With DFT (r2SCAN), we obtain for a neutral C vacancy (V_C) (next to 4 Nb and 2 Ta) in cubic TaNb3C4 (Pm-3m, No. 221) (32-atom supercell, elemental reference states) (remark: doubtful) a formation enthalpy of 0.63 eV.
With hybrid DFT (HSE06), we obtain for a neutral interstitial N atom (N_i) in cubic V6FeIr (Pm-3, No. 200) (32-atom supercell, elemental reference states) (remark: doubtful: it includes the strain energy of another functional's geometry) a formation enthalpy of -0.22 eV.
Calculations on a neutral Ga vacancy (V_Ga) (site 4 of 4) in monoclinic In2Ga2Se3Te (Pm, No. 6) (32-atom supercell, elemental reference states) with r²SCAN+rVV10 yield a formation enthalpy of 1.93 eV.
Calculations on a neutral Se-on-S antisite (site 1 of 4) in Hf2PtS4Se2 (P3m1) (36-atom cell, from the pure elements) with PET-OMat-S+D3(BJ) (machine-learned potential) yield a formation enthalpy of 0.56 eV.
Calculations on a neutral interstitial Zn atom (Zn_i) in hexagonal barium silicide (P6/mmm, No. 191) (36-atom supercell, Ba-rich conditions) with r²SCAN+SOC (remark: doubtful: it includes the strain energy of another functional's geometry) yield a formation enthalpy of 2.64 eV.
With rev-vdW-DF2, we obtain for a neutral Hf vacancy (V_Hf) (15-fold site) in orthorhombic Hf4Al3 (Cmmm, No. 65) (28-atom supercell, Al-rich conditions) (remark: doubtful: it includes the strain energy of another functional's geometry) a formation enthalpy of 3.24 eV.
Calculations on a neutral O vacancy in LaIrSbO6 (P312) (27-atom cell, from the pure elements) with DFT (r2SCAN) yield a formation enthalpy of 3.32 eV.
With AM05, we obtain for a neutral Au-on-Ca antisite defect (Au_Ca) in tetragonal CaMg2Au2 (P4/mmm, No. 123) (30-atom supercell, elemental reference states) (remark: doubtful: it includes the strain energy of another functional's geometry) a formation enthalpy of 2.82 eV.
Calculations on a neutral Y-on-In antisite in Y6RhIn2 (P-62m) (27-atom cell, from the pure elements) with hybrid DFT (HSE06) (remark: doubtful: it includes the strain energy of another functional's geometry) yield a formation enthalpy of 1.73 eV.
Calculations on a neutral Te vacancy (V_Te) (site 2 of 5) in trigonal Hg2Zn4SeTe5 (P3m1, No. 156) (48-atom supercell, elemental reference states) with hybrid DFT (HSE06) yield a formation enthalpy of 1.88 eV.
With WC, we obtain for a neutral Zn-on-Cd antisite defect (Zn_Cd) (site 2 of 2) in orthorhombic CdZnS2 (Pmm2, No. 25) (24-atom supercell, elemental reference states) (remark: doubtful: it includes the strain energy of another functional's geometry) a formation enthalpy of -0.29 eV.
With vdW-DF2, we obtain for a neutral Pd-on-Te antisite defect (Pd_Te) (site 2 of 2) in monoclinic La4IrPdTe2 (P2/m, No. 10) (32-atom supercell, elemental reference states) (remark: doubtful: it includes the strain energy of another functional's geometry) a formation enthalpy of 1.40 eV.
Calculations on a neutral Al vacancy (site 8 of 9) in Pt4NiCuAl9 (Cm) (45-atom cell, from the pure elements) with PET-OMat-S (machine-learned potential) yield a formation enthalpy of 2.02 eV.
Calculations on a neutral W vacancy (V_W) (next to 4 Ta and 4 W) in cubic TiTaW2 (F-43m, No. 216) (32-atom supercell, elemental reference states) with DFT (PBEsol) yield a formation enthalpy of 3.78 eV.
With hybrid DFT (HSE06), we obtain for a neutral Te vacancy (V_Te) (site 1 of 2) in monoclinic Sc6PTe3Se2 (C2/m, No. 12) (36-atom supercell, elemental reference states) (remark: doubtful: it includes the strain energy of another functional's geometry) a formation enthalpy of 3.73 eV.
Calculations on a neutral interstitial N atom (N_i) in monoclinic Ba3LaO4 (C2/m, No. 12) (32-atom supercell, elemental reference states) with MACE-MPA-0 (machine-learned potential) yield a formation enthalpy of -0.49 eV.